Calculated properties

formula & case & functional & remark & result \\
\hline
amorphous InGaZnO$_{4}$ with 6.9 OH groups/nm² & Pt atom (bonded to 4 C, and to 2 O of the surface) of intact adsorbed Pt(MeCp)Me3, surface coverage 0.86 nm⁻² & r2SCAN ΔSCF on r2SCAN+rVV10 geometries & its lab check passed, but had no case like this; one small patch, and a learned potential made the glass; the surface is metastable, as it has a lower form; partly dissociated, with a bond stretched by over 18%; its calibration, in a metal, may not carry over; a bond of the surface opens; less sure for a transition metal in a compound & binding energy E$_{b}$ of the platinum 4f7/2 level with respect to the vacuum level of the surface without adsorbates (calibrated to one measured line) 78.30 eV \\
adsorbate-free Pt(111) & surface Pt atom (bonded to H and 9 Pt, and to Si of the adsorbate; 0.1 Å above the adsorbate-free surface's top heavy atom; one of 2 alike) beside reacted SiH4 (split into SiH (on Pt) and 3 × H (on Pt)), surface coverage 0.94 nm⁻² & PBEsol ΔSCF on r2SCAN+rVV10 geometries & its lab check passed, but had no case like this; other products may be lower & binding energy of the Pt 4f7/2 photoemission line (zero at the Fermi level, calibrated using one measured line) 71.49 eV; Pt 4f7/2 binding energy shift relative to the substrate peak 0.43 eV \\